One impact of a neutral 50 eV Ar atom on m-HfO2(-111) fluorinated to 18.3 F atoms/nm² (incident at 75° from the normal, on a line that passes 0.66 Å from F 1.8 Å above the top and 1.29 Å from F 1.0 Å above the top, slab at 0 K, at the moment of the greatest force on the projectile) was studied in r²SCAN molecular dynamics (remark: one trajectory, not a mean), where its instantaneous force on the projectile equals 33.2 eV/Å, its rNN(projectile–F) equals 1.49 Å, its vertical distance of the projectile below the host's top atom (negative above it) equals -2.83 Å and its projectile kinetic energy equals 33.92 eV.